Crystal; Symmetry; Functional; Calculated band gap [eV]
cubic CsRb3AuI3; Pm-3m, cubic; HSE06; 3.96